Task: estimate the PBE result for BaGd2ZnS5 (I4/mcm).
Answer: average volume per atom 23 Å^3/atom

Q: What does PBE give for Li3Mg (Fm-3m)?
A: The calculated density is 0.93 g/cm^3, the energy relative to competing phases is 5 meV/atom, the cohesive energy is 1.61 eV per atom and the electronic DOS g(EF) is 0.54 per eV per atom.

Task: estimate the r2SCAN result for LiAuS2 (P42/mmc).
Answer: average volume per atom 20 Å^3/atom

Task: estimate the HSE06 result for glaserite-type K3ScV2O8.
Answer: calculated band gap Eg 4.7 eV

Q: What does r2SCAN give for La7Se8 (Fm-3m)?
A: The bulk modulus B0 is 60 GPa.

Q: What does r2SCAN give for CaFeN2 (I-42d)?
A: The calculated density is 4.16 g/cm^3, the energy relative to competing phases is 118 meV/atom, the cohesive energy is 4.63 eV per atom and the electronic DOS g(EF) is 0.31 per eV per atom.

Q: What does r2SCAN+U give for Sc2CrO5 (Imm2) (remark: the magnetic order is undecided)?
A: The maximum local magnetic moment is 1.59 Bohr magnetons, the magnetisation μ0M is 0.24 T and the E(lowest non-FM order) − E(FM) is 0.0 meV per magnetic atom.

Task: estimate the r2SCAN result for Cu3Mo2O9 (Pnma).
Answer: formation energy per atom -1.5 eV per atom

Task: estimate the r2SCAN+rVV10 result for Sb2AsSe2 (C2/m).
Answer: magnetic moment per atom 0.0 μB/atom

Task: estimate the HSE06 result for CsK2Au3Bi2 (C2/m).
Answer: calculated minimum vertical gap between the valence and conduction bands 1.32 eV

Q: What does r2SCAN give for W2Mn3B5 (Cmcm)?
A: The maximum local magnetic moment is 2.65 Bohr magnetons, the magnetisation μ0M is 0.96 T, the magnitude of the spin polarisation P at the Fermi energy is 28 % and the E(lowest non-FM order) − E(FM) is 21 meV per magnetic atom.

Q: What does r2SCAN give for SrEu2Cl6 (P-3)?
A: The magnetic moment per atom is 1.6 μB/atom.